According to PBEsol Born charges, the cell's unreacted Si-H bonds (6, held in place) around the step Si-H* + SiMe3Cl → Si-SiMe3* + HCl on Si(100)-(2×1), with one H on each dimer atom (1.2 nm² cell) (remark: not checked against measurements; rough, from few k-points) has a sum of the infrared intensities of their stretching vibrations before the step, for light polarized along the surface normal of 81 km/mol.